Simulation summary

We ran r2SCAN+rVV10 on an Cu adatom at a close-packed step edge on Cu(100) and found that its d_NN(Cu) at the step foot is 2.38 Å, its Bader atomic charge at the step foot is 0.00 e and its Hirshfeld spin moment, absolute value, at the step's foot is 0.00 μB.